Calculated properties

1. hydroxylated (010) surface of β-Ga2O3 with terminal and bridging OH densities of 5.8 and 5.8 nm⁻², respectively, reaction O-H* + In(acac)3 → O-In(acac)2* + Hacac (first ligand exchange), 1.37 nm² cell: r2SCAN+rVV10 d(In-O) of the new bond, product 2.19 Å